We ran RPA@r2SCAN on GaBN2 (P-4m2) (remark: doubtful: the cell and its end members may not have kept one structure) and found that its energy of mixing from BN and GaN in the F-43m structure is 359.0 meV/atom. We ran mBEEF on Ga3BN4 (P-43m) and found that its energy of mixing from BN and GaN in the F-43m structure is 206.0 meV/atom.